Calculated properties

formula, space group, functional, remark, effective mass of electrons [mₑ]
W3Mo2S7Se3, Cm, HISS+SOC, doubtful, 0.54